Compound; Case; Functional; Remark; Result
TiO2:Sn (rutile, 1 Sn_Ti in 16 f.u.); stress-free, space group Cm, the ideal rutile cell's axes a ≤ b, single domain at 0 K and fixed strain; PBEsol; "the same calculation in r2SCAN+rVV10 missed its lab check; a very soft mode makes the permittivity uncertain along one axis; functionals disagree over twofold along one direction; functionals disagree on whether it's polar; the cell is polar, so this may be a frozen ferroelectric's response; undoped rutile TiO2 comes out much too soft"; "Tr(ε_static)/3 1170; ε_a(0) 580; b-axis static k value 570; static relative permittivity along the c axis 2350"
polar o-ZrO2 co-doped with cation-site Y (6.25%) and anion-site F (3.12%); stress-free, one quasi-random Zr30Y2O62F2 cell; HSE06; -; "ε_r^S (static, mean) 24.2; ε_11^S (static, a = long axis) 20.5; b-axis static k value at fixed strain 25.9; static dielectric tensor component ε_33 at fixed strain, with 3 along the polar axis c 26.2"
Ga-doped tetragonal (P42/nmc) ZrO2 with Ga on 6.25% of cation sites and compensating vacancies on 1.56% of O sites; stress-free, one quasi-random Zr30Ga2O63 cell; HSE06; the same calculation in r2SCAN+rVV10 missed its lab check; "ε_r^S (static, mean) 44.8; lowest principal static κ at fixed strain 19.2; middle principal static relative permittivity at fixed strain 51.0; largest principal static dielectric constant at fixed strain 64.3"
N-doped anatase TiO2 (2 N on O sites and 1 O vacancy per 8 formula units); lowest arrangement found, stress-free, space group C2/m, the ideal anatase cell's axes a ≤ b, single domain at 0 K and fixed strain; r²SCAN+rVV10 with PBEsol's Born charges and ε∞; this method missed its lab check; "Tr(ε_static)/3 38.9; ε_a(0) 33.0; b-axis static k value 61.2; static relative permittivity along the c axis 22.6"